DFT results

At the r2SCAN+rVV10 level, the vanadium molybdenum selenide VMo₃Se₈ in P6̄m2 (at 300 K) shows a lattice thermal conductivity (a) of 43 W/(m K), a lattice thermal conductivity (b) of 43 W/(m K) and a lattice thermal conductivity (c) of 1.3 W/(m K).
At the r²SCAN level, the copper nickel chromium selenide CuNiCr₄Se₈ in F4̄3m shows a magnetic moment of 0.67 μB per atom.
According to r2SCAN+rVV10 and r2SCAN, PtN₂S₂ in C2/m has a strongest infrared line of 319 cm-1, a strongest infrared line's intensity of 152 km/mol, a total infrared intensity of 296 km/mol and a highest polar longitudinal frequency of 333 cm-1.
According to r2SCAN + spin-orbit coupling, holes in Mg2GaPN4 in Pmn21 has a Seebeck coefficient at 300 K (doping 1e+18 per cm³) of 659 μV/K, a Seebeck coefficient at 300 K (doping 1e+19 per cm³) of 461 μV/K, a Seebeck coefficient at 300 K (doping 1e+20 per cm³) of 267 μV/K and a Seebeck coefficient at 300 K (doping 1e+21 per cm³) of 91 μV/K.